DFT results

## amorphous In-Ga-Zn-O (In:Ga:Zn = 1:2:1), O vacancy (charge +1; the missing O was bonded to 2 In and 1 Ga; nearest metals Ga at 1.9 Å, In at 2.2 Å, In at 2.3 Å, Zn at 2.9 Å and In at 3.7 Å)
DFT-r2SCAN results
remark: not checked against measurements; a learned potential made the glass; this form is never the stable one in HSE06
standard deviation σ of the entire In, Ga and H hyperfine pattern in ESR: 86.0 mT
root-mean-square width of the entire electron spin resonance spectrum arising from indium, gallium and hydrogen hyperfine interactions (neglecting the nucleus that broadens it most): 56.4 mT
normalized participation ratio of the spin density (~170-atom cell): 0.049

## TiO2:Be,H (rutile, 1 Be_Ti + 2 H_i in 16 f.u.), most stable ordering identified (P1), optimized at zero stress, undistorted rutile axes labeled so that a ≤ b
DFT (LDA) results
remark: not checked against measurements; the rutile cell is partly reconstructed; the rutile cell can't hold a distortion that may lower it
lattice constant a: 4.550 Å
unit-cell edge length b: 4.607 Å
unit cell parameter c: 2.910 Å
V_cell/Z: 30.49 Å3
max. cell-angle deviation from 90°: 0.3 degrees

## NH2-covered α-cristobalite SiO2(101) (coverage 4.9 nm⁻²), reaction N-H* + SiCl4 → N-SiCl3* + HCl (first ligand exchange), 1.63 nm² supercell
HSE06-D3(BJ)//r2SCAN+rVV10 results
remark: not checked against measurements; the surface is metastable, as it has a lower form
initial-state adsorption energy ΔE_ads (negative if energetically favourable): -0.53 eV
energy of reaction ΔE_r (reactants and products both separated): -0.22 eV
reaction energy at the best site found, after byproduct desorption and relative to the separated reactants: -0.31 eV
E(adsorbed products before desorption) − E(separated reactants): -0.42 eV
ΔE_des (gaseous product): 0.20 eV

## the gas-phase dissociation GeMe3(OPh)⁻ → GeMe3 + OPh⁻
ωB97M-V//ωB97X-D3(BJ) results
remark: not checked against measurements; the ion is at best metastable
dissociation energy (T = 0 K): 0.54 eV

## HfSi2 (Cmcm), Hf vacancy
PBEsol + dilute-defect thermodynamics results
remark: not checked against measurements
effective E_f of the defect in stoichiometric material at low T: 0.82 eV

## pristine (110) facet of W, ordered monolayer of the carboxylic acid C13H10O2 (R-COOH → RCOO* + ½ H2, R = biphenyl-4-yl), 4.72 molecules per square nanometre, with 2 in the computational cell
rev-vdW-DF2 results
remark: this kind of calculation missed its lab check
monolayer height, measured from the uncoated surface's highest atom to the molecules' highest atom with H omitted: 11.4 Å

## reaction IrCp(CO)2* + H* → Ir(CO)2* + CpH* on Si-terminated IrSi(011) (axes b < a < c)
r2SCAN+rVV10//rev-vdW-DF2 results
remark: this method puts whole depositions too far uphill
reaction energy relative to isolated adsorbed species, without coadsorbate interactions: -1.39 eV

## gas-phase dissociation AlH(vinyl) → AlH + C2H3
B2GP-PLYP-D3(BJ)//ωB97X-D3(BJ) results
remark: not checked against measurements
BDE at 0 K: 2.38 eV

## Mg at the Cu(111)/3C-SiC(111) coincidence interface with Si-terminated SiC, A = 0.72 nm² per solute, coincidence lattice of 13:9 surface meshes, azimuthal rotation 13.9°, SiC strained by -1.4% and -1.4%
DFT-r2SCAN results
remark: this method missed its lab check; an idealized interface, with no sites tried inside the SiC; the conductor would break within itself first; includes a transfer of charge that parted faces wouldn't have
effect of solute on work of separation, per solute atom, Rice-Wang (positive = cohesion-enhancing, negative = embrittling), SiC-side fracture surface carrying the solute: -0.69 eV
change in work of separation per unit area, solute on the SiC fracture surface: -0.15 J m-2

## C (Fd-3m), interstitial Zn, charge -1, 1 unpaired electron, no free-carrier scattering, 1e20 defects/cm³
r2SCAN + T-matrix and Boltzmann transport results
remark: this method missed its lab check on dopants that give free carriers; leaves out scattering by the defect's spin or reorientation
phononic thermal conductivity k_ph at 200 K: 783 W m⁻¹ K⁻¹
phononic thermal conductivity k_ph at 400 K: 390 W m⁻¹ K⁻¹
phononic thermal conductivity k_ph at 600 K: 343 W m⁻¹ K⁻¹

## t-ZrO2 (space group P42/nmc) co-doped with 6.25% Gd and 3.12% Ti on cation sites plus 1.56% compensating V_O per O site, 0 GPa, Zr29Gd2TiO63 quasirandom supercell, single configuration
DFT-PBEsol results
remark: not checked against measurements
shortest lattice parameter of the pseudocubic cell: 5.093 Å
middle pseudocubic lattice parameter: 5.093 Å
maximum pseudocubic lattice parameter: 5.155 Å

## hydroxylated α-Al2O3(0001), with 15.3 bridging OH per nm², band of the O-H stretch of weakly hydrogen-bonded OH bonded to two Al and Mo (one mode per cell) at the reacting site after the step O-H* + O-MoF5* → (O)2MoF4* + HF (earlier: MoF6 binds at O-H and loses F as HF), 1.4 nm² cell
DFT-PBEsol results
remark: not checked against measurements; the product may have lower forms
infrared intensity per cell for polarization perpendicular to the surface: 0.9 km/mol